| formula | symmetry | system | experiment | theory | remark | calculated largest E_g near the Fermi energy [eV] | calculated ε(lowest unoccupied) − ε(highest occupied) [eV] |
|---|---|---|---|---|---|---|---|
| SiO₂ (silicon dioxide) | Ima2, #46 | neutral Va_O (site 2 of 3), 36-atom host supercell | undoped SiO2 (quartz, P3121): band gap = 9.0 eV (approximate) | HSE06@PBE | - | 7.104 | 7.104 |
| Ba₂AlTaO₆ (barium aluminum tantalate) | Fm3̄m, #225 | neutral Va_Ba, 40-atom host supercell | - | GGA-PBE | doubtful: the moment doesn't fit the electron count, so bands are partly filled on this k-mesh | 3.750 | 0.000 |